DFT results

Task: estimate the DFT-PBEsol result for La₂SrBaF₁₀ (I4/mmm, no. 139) (remark: doubtful: the cell and its end members may not have kept one structure).
Answer: mixing enthalpy with respect to P4/mmm BaLaF₅ and P4/mmm SrLaF₅ 2.747 meV/atom